DFT results

| crystal | system | theory | remark | kinetic energy of the impinging particle at a simulation time of 0.3 fs [eV] | kinetic energy of the impinging particle at a simulation time of 2.3 fs [eV] | kinetic energy of the impinging particle at a simulation time of 4.3 fs [eV] | kinetic energy of the impinging particle at a simulation time of 6.3 fs [eV] | kinetic energy of the impinging particle at a simulation time of 8.3 fs [eV] | kinetic energy of the impinging particle at a simulation time of 10.3 fs [eV] |
|---|---|---|---|---|---|---|---|---|---|
| Si(100)-(2×1), with one H on each dimer atom | one impact of a neutral 5 eV H atom, incident along the normal, on a line that passes 1.92 Å from Si 1.2 Å below the top and 0.14 Å from Si 2.5 Å below the top, slab at 0 K, depths below the host's highest atom, negative above it | r²SCAN molecular dynamics | one trajectory, not a mean | 5.05 | 5.08 | 5.13 | 5.22 | 5.36 | 5.37 |